With hybrid DFT (HSE06), we obtain for a Si-on-Hf substitution in monoclinic HfZrO4 [No. 7] (polar orthorhombic phase, Hf and Zr in alternate (001) planes, charge -1, spin 1/2, about C1 symmetry, nucleus: Zr with 7 O at 2.09 to 2.29 Å, 3.34 Å from the atom with the most spin) (remark: the isotropic part lacks core polarization) an axial ⁹¹Zr hyperfine coupling b (A∥ = a + 2b) of -0.74 MHz. With r²SCAN on HSE06 geometries, we obtain for an As-on-Zr substitution in baddeleyite (ZrO2) (charge -2, spin 1/2, about C1 symmetry, nucleus: Zr with 7 O at 2.06 to 2.28 Å, 3.16 Å from the atom with the most spin) (remark: this charge is never the stable one; the isotropic part lacks core polarization; in a test radical the isotropic part was over 25% off the all-electron value) an axial ⁹¹Zr hyperfine coupling b (A∥ = a + 2b) of 0.38 MHz. Calculations on a vacancy of O in ZrSiO4 [I41/amd] (charge -1, spin 1/2, about Cs symmetry, nucleus: Zr with 7 O at 2.11 to 2.29 Å, 3.56 Å from the atom with the most spin) with PBEsol on HSE06 geometries (remark: hardly checked against measurements for such a metal; the orbital term is left out, and may be large; the isotropic part lacks core polarization) yield an axial ⁹¹Zr hyperfine coupling b (A∥ = a + 2b) of 2.47 MHz.